DFT results

Mg4ZnS2Te3 in R3m
functional: PET-MAD-S 1.6 (machine-learned potential)
elastic constant C44: 16.27 GPa
Hill-averaged Poisson ratio: 0.315
longitudinal wave speed c_L in a polycrystal: 4.399 km s⁻¹
transverse acoustic velocity v_T in polycrystalline form: 2.288 km s⁻¹
θ_D from the mean sound velocity: 251.2 K

tetragonal perovskite PTO, +1.5% biaxial strain in the (110) plane
functional: hybrid DFT (HSE06)
remark: doubtful: it relaxed to a cell whose proportions differ from the given one's by over 8%
computed bandgap energy: 3.2 eV

HfWSn in I4/mmm
functional: rev-vdW-DF2
formation enthalpy: 0.1 eV atom⁻¹

Pd5In2Cu in I4/mmm
functional: SevenNet-0 (machine-learned potential)
cell volume per atom: 16 A^3/atom

Mg2LaNbO6 in R3
functional: DFT-PBEsol
computed bandgap energy: 3.6 eV

CaIn2PbI6 in R3
functional: hybrid DFT (HSE06)
CBM effective mass: 0.75 m₀

LuFeNO in P4/mmm
functional: hybrid DFT (HSE06)
net magnetic moment μ: 1.0 μB per atom

Si2C3 in I-4m2, at 2.5 GPa
functional: DFT (r2SCAN)
min. optical phonon freq. at Γ (imag. as negative): 231.2 cm^-1
average lattice thermal conductivity at 300 K: 81.34 W/m-K
in-plane (⊥ c) lattice thermal conductivity at 300 K: 88.33 W/m-K
Tr(κ_L)/3 at 300 K with zero isotopic mass variance: 87.05 W/m-K

ScPt6In in P4/mmm
functional: DFT (r2SCAN)
phonon-limited basal-plane resistivity at 300 K: 17.14 μΩ-cm
c-axis ρ_e-ph at 300 K: 19.80 μΩ-cm
electron-phonon interaction constant lambda: 0.312
electronic MFP λ_e (T = 300 K): 8.387 nm

epsilon-iron, -0.75% biaxial strain in the (11-20) plane
functional: DFT (r2SCAN)
D(E) averaged from about 0.2 eV below to about 0.2 eV above E_F: 1.125 states/eV per atom
avg. Fermi velocity v_F: 3.893 10⁵ m/s
strain energy per atom: 2.313 meV atom⁻¹
mean biaxial stress (tension positive): -5.203 GPa

LiBSiO4 in I-4
functional: RPA@r²SCAN
formation enthalpy: -2.8 eV atom⁻¹

K2HfCl4Br2 in I4/m
functional: r²SCAN+D3(BJ)-ATM
remark: doubtful
direction-averaged hole mass m_h (harmonic mean): 2.017 m₀

CaHe2HfF6 in Fm-3m
functional: DFT-PBEsol
low-frequency dielectric constant: 6

KRb2Ag3Sb2 in R-3m
functional: r²SCAN+D3(BJ)
cell volume per atom: 32 A^3/atom

Cs2SeI4 in I4/mmm
functional: WC
cell volume per atom: 50 A^3/atom

V2CGa in R-3m
functional: DFT-PBEsol
formation enthalpy: -0.5 eV atom⁻¹

greenockite (cadmium sulphide), -0.75% uniaxial strain along [1-100]
functional: DFT-PBEsol
min. optical phonon freq. at Γ (imag. as negative): 41.36 cm^-1

PbRuTeO6 in P312, -2% biaxial strain in the (0001) plane
functional: SevenNet-0 (machine-learned potential)
strain energy per atom: 5.728 meV atom⁻¹
mean biaxial stress (tension positive): -3.096 GPa

BaZnAlSi2 in I-4m2
functional: r²SCAN+SOC
formation enthalpy: -0.3 eV atom⁻¹

SrSc2ZrO6 in P-3m1
functional: PET-OMat-S (machine-learned potential)
min. optical phonon freq. at Γ (imag. as negative): 68.36 cm^-1

Tl3InP2Bi2 in C2
functional: DFT (r2SCAN)
mass density: 7.563 g/cm^3
nearest-neighbor distance averaged over all atoms: 2.691 Å
unit cell dimension a: 14.23 Å
unit-cell parameter b: 6.472 Å
c-axis length: 6.453 Å
β angle of the conventional unit cell: 116.8 degrees

YScIn6 in P4/mmm
functional: optB88-vdW
cell volume per atom: 24 A^3/atom

Ti6WMoC4 in R3m
functional: SevenNet-l3i5 (machine-learned potential)
bulk modulus K: 177 GPa

InAl4P5 in R3m, -0.5% biaxial strain in the (0001) plane
functional: DFT (r2SCAN)
unit cell dimension a: 3.908 Å
c-axis length: 48.32 Å
mass density: 2.944 g/cm^3
nearest-neighbor distance averaged over all atoms: 2.377 Å
minimum first-shell distance around In: 2.475 Å
longest In–X distance (X = first-shell neighbor): 2.548 Å